DFT results

| compound | system | functional | remark | result |
|---|---|---|---|---|
| perovskite SrTiO3 with 1 Ca for Ti and 1 O vacancy in 8 formula units | lowest arrangement found, stress-free, space group P1, pseudocubic axes a ≤ b ≤ c | DFT-PBEsol | the same calculation in PBEsol on the r2SCAN+rVV10 structure missed its lab check | aa component of the electronic dielectric tensor 5.40; optical dielectric constant along the b axis 5.45; high-frequency relative permittivity parallel to the c axis 5.39 |
| removal of one chlorine atom from an isolated CH2FCl molecule to leave CH2F | - | CCSD(T)//ωB97X-D3(BJ) | not checked against measurements | bond dissociation energy at 0 K 3.57 eV |
| oxygen vacancy in amorphous In–Ga–Zn–O (In:Ga:Zn = 2:1:3) | 162-atom cell, configuration 7 | HSE06 + transition-state theory with r2SCAN prefactors | a learned potential made the glass; not checked against measurements | Ea of defect diffusion in charge state +2, 100–400 °C 1.43 eV; log10 of the diffusion pre-exponential factor D0 in cm²/s, charge state +2, 100 to 400 °C -0.9 |
| the reaction CH2C* → CHC* + H* on Hf/N-terminated HfN(100) | - | RPBE//rev-vdW-DF2 | the program warned about an electronic state | activation energy from the adsorbed reactant 0.29 eV |
| antipolar Pbca phase of Hf0.5Zr0.5O2 with 6.25% Ce substitution on the cation sublattice | zero external stress, random alloy modelled by one Hf15Zr15Ce2O64 SQS | HSE06 on r2SCAN+rVV10 geometries | not checked against measurements | computed E_gap (counting any defect levels) 4.14 eV |
| gaseous SnH2(OH)2 | name: dihydridodihydroxotin | ωB97M-V without VV10//ωB97X-D3(BJ) | not checked against measurements | isotropic static electronic polarizability 7.06 Å^3 |
| bare GaAs (110) substrate | C atom (bonded to 2 H, O and C) of intact adsorbed EtOH, θ = 0.74 nm⁻² | r2SCAN on r2SCAN+rVV10 geometries | - | Bader effective charge of carbon in the ground state 0.45 e |
| tetragonal perovskite BaTiO3 | Ge_{Ti} | r2SCAN with HSE06 band edges + a polaron self-interaction correction | the perfect host is probably unstable at 0 K; the host's gap is unsure | (+1/0) level relative to the valence band maximum 0.48 eV; donor ionization energy (+1/0) 2.83 eV |